Computed values

DFT-PBE gives CoPtSi4 (space group P4/mmm) a volume of 14.4 A^3/atom.
DFT-PBE gives Co2Ni2Cu (space group R3m) (-0.75% isotropic strain within the (0001) plane) a DOS within ~0.2 eV of E_F of 1.000 states/eV per atom, a degree of spin polarisation around E_F of -67.11 % and a maximum spin magnetic moment on a single atom of 1.634 Bohr magnetons.
PET-OMat-S (machine-learned potential) gives Ni2GeSi (space group Cm) a compression modulus of 147 GPa.
DFT-r2SCAN gives Na3Li3Sb2 (space group P3m1) (on the lattice of Na3Li3As2) a hole eff. mass (directional harmonic avg.) of 0.480 m₀.